DFT results

## amorphous In-Ga-Zn oxide (In:Ga:Zn = 10:1:1), O atom (neighbours Zn at 2.01 Å (which has 5 O), In at 2.12 Å (5 O), In at 2.19 Å (6 O), In at 2.24 Å (6 O); 2.55 Å from the defect) at an O vacancy holding one H (charge +1; as H on metal; the missing O was bonded to 4 In; nearest metals In at 2.0 Å, In at 2.3 Å, In at 2.6 Å, In at 2.7 Å and Ga at 3.4 Å)
LAK ΔSCF on r2SCAN geometries results
remark: not checked against measurements; a learned potential made the glass; without the cell's charged background, about 0.2 eV higher per unit of positive charge
ΔBE(O 1s) relative to the O mean in the defect-free film: -0.13 eV

## substrate-free film of 8 cation layers cut parallel to (100) from crystalline TiO2 of the α-PbO2 structure type (Pbcn), indexed on a 4.5 × 5.5 × 4.9 Å cell, bare
one-shot HSE06 on r2SCAN+rVV10 orbitals and geometries results
remark: not checked against measurements; the k-mesh can miss a band edge
ionisation energy (mean of both faces): 8.84 eV

## third transition state in the aqueous cleavage of the B-O bond of B(OH)2-OSi(OH)3 (a cluster model of borosilicate glass) by water (helped by F⁻), 3 further explicit waters, etchant at 1 mol/L, associative path; at this point: B-O breaks and H transfer
B3LYP-D4/C-PCM results
length of the B–O bond to the leaving group: 1.672 Å
imaginary frequency (absolute value): 172 1/cm

## w-AlN with 25% B on the cation sublattice, ordered as complete columns parallel to c, stress-free, Al36B12N48 cell, uniform polarization reversal through the layered hexagonal structure
r2SCAN+rVV10 results
remark: not checked against measurements
polarization switching barrier: 467.4 meV per formula unit
energy difference between the reversed and initial states at fixed dopant positions: 0.0 meV per formula unit